Simulation summary

Task: estimate the r2SCAN result for orthorhombic SrO3 [Aea2, orthorhombic].
Answer: elastic constant (C44) 16.9 GPa, elastic constant (C55) 26.1 GPa and elastic constant (C66) 32.6 GPa